Calculated properties

Task: estimate the r2SCAN+U result for AlTi2VO6 (P1).
Answer: Al–O nearest-neighbor distance 1.88 Å, Ti–O nearest-neighbor distance 1.94 Å and V–O nearest-neighbor distance 2.07 Å

Q: What does r2SCAN meta-GGA give for BiZn2ScO6 (R3)?
A: The Zn–O nearest-neighbor distance is 2.00 Å, the Sc–O nearest-neighbor distance is 2.07 Å and the Bi–O nearest-neighbor distance is 2.09 Å.

Task: estimate the r2SCAN+rVV10 result for Rb2SrBr4 (Pbam).
Answer: Sr–Br nearest-neighbor distance 2.99 Å and Rb–Br nearest-neighbor distance 3.37 Å

Task: estimate the r2SCAN meta-GGA result for LaPd4Si2 (P42/mnm).
Answer: Pd–Si nearest-neighbor distance 2.47 Å and La–Si nearest-neighbor distance 3.09 Å

Q: What does r2SCAN meta-GGA give for Ca6Ag2Ga (Fmmm)?
A: The Ca–Ag nearest-neighbor distance is 3.15 Å and the Ca–Ga nearest-neighbor distance is 3.16 Å.

Task: estimate the r2SCAN meta-GGA result for LaAu4Zn2 (I4/mmm).
Answer: Zn–Zn nearest-neighbor distance 2.69 Å, Au–Au nearest-neighbor distance 2.79 Å and La–Au nearest-neighbor distance 3.01 Å

Task: estimate the r2SCAN meta-GGA result for Ba5Pd2 (C2/c).
Answer: Ba–Pd nearest-neighbor distance 3.19 Å

Task: estimate the r2SCAN+rVV10 result for KCaAcBr6 (P-31c).
Answer: Ca–Br nearest-neighbor distance 2.89 Å, Ac–Br nearest-neighbor distance 3.04 Å and K–Br nearest-neighbor distance 3.25 Å